* model Ru native oxide: disordered RuO<sub>2</sub> overlayer on Ru(0001), 3.8 OH per nm², inhibitor layer of bis(dimethylamino)dimethylsilane (bound by SiMe2(NMe2)2 + H* → SiC4H12N* + C2H7N), simulation cell cross-section 1.57 nm²: r2SCAN+rVV10 (remark: this method missed its lab check on layers' densities and losses; one patch of a glass that a learned potential made) reaction energy per added molecule (from 0 to 0.6 per nm²) -1.59 eV
* vapor-phase YCl<sub>2</sub>(SH) splitting into neutral YCl<sub>2</sub> and SH fragments: CCSD(T)//ωB97X-D3(BJ) (remark: not checked against measurements) bond dissociation energy at 0 K 4.03 eV